DFT results

Formula  System  Theory  Remark  Result
free-standing (101) slab of monoclinic (P21/c) HfO2 with 12 cation layers  no adsorbates  one-shot HSE06 on r2SCAN+rVV10 orbitals and geometries  not checked against measurements; the k-mesh can miss a band edge  average ionization potential of the two surfaces 7.04 eV; electron affinity χ (two-surface average) 1.51 eV; calculated electronic band gap (counting any surface states) 5.52 eV
antipolar Pbca Hf0.5Zr0.5O2 (100) slab in vacuum (6 cation layers)  10.0 × 5.2 × 5.1 Å cell setting, Hf/Zr ordered in alternate layers, substitutional NH on 2 O site(s) per 27 Å² of each surface  r2SCAN+rVV10  not checked against measurements; sensitive to the arrangement of H; the k-mesh can miss a band edge  average ionization potential of the two surfaces 5.64 eV; electron affinity χ (two-surface average) 1.90 eV; calculated electronic band gap (counting any surface states) 3.73 eV
free-standing (010) slab of monoclinic (P21/c) ZrO2 with 6 cation layers  NH groups replacing surface oxygen one for one, 2 per 27 Å² on each face  r2SCAN+rVV10  the same calculation in HSE06 missed its lab check; sensitive to the arrangement of H; the k-mesh can miss a band edge  depth of the bulk valence band maximum below the average of the two surface vacuum levels 5.95 eV